Compound, Symmetry, Case, Method, Remark, Result
diamond cubic Si, No. 227, "interstitial N atom (Nᵢ), charge 0, Cs symmetry, local vibrational mode: the highest of 4", r2SCAN meta-GGA, -, "mode frequency (harmonic) 888 cm⁻¹; harmonic mode frequency ω (64-site supercell, Brillouin zone sampled at one point) 901 cm⁻¹; harmonic wavenumber after ¹⁴N → ¹⁵N isotopic substitution at the defect N atom 865 cm⁻¹; ω_harm (²⁸Si → ³⁰Si at one Si 1.73 Å from defect N) 884 cm⁻¹"
"hydroxylated α-cristobalite SiO₂(101) (single silanols, 4.9 OH/nm²)", -, "band of the bend of CH bonded to two C and Ru (mixed with the Si-O stretch of OH bonded to Ru and Si; the 5th highest in wavenumber of 5 such; 7 modes per cell) at the reacting site after the step O-H* + RuCp2 → O-Ru(C5H5)* + CpH, cell area 1.6 nm²", r2SCAN+rVV10, such values missed their lab check in r2SCAN+rVV10; the product may have lower forms, intensity-weighted ⟨ν̃_harm⟩ 853 cm⁻¹; harmonic frequency with H replaced by D 729 cm⁻¹
hydroxyl-covered monoclinic ZrO₂(1̄11) with 4.5 bridged OH groups per nm², -, "band of the bend of OH bonded to two Zr (the 4th highest in wavenumber of 4 such; one mode per cell) at the reacting site after the step O-H* + MoO2Cl2 → O-MoO2Cl* + HCl, cell area 1.3 nm²", DFT (PBEsol), such values missed their lab check in r2SCAN+rVV10; the product may have lower forms, harmonic normal-mode frequency 592 cm⁻¹
"hydroxylated α-Al2O3(0001), with 15.3 bridging OH per nm²", -, "band of the bend of OH bonded to two Al (the highest in wavenumber of 3 such; 5 modes per cell) at the reacting site before the step O-H* + MoF6 → O-MoF5* + HF, 1.4 nm² cell", r2SCAN+rVV10, such values missed their lab check in r2SCAN+rVV10, intensity-weighted ⟨ν̃_harm⟩ 941 cm⁻¹; harmonic frequency with H replaced by D 707 cm⁻¹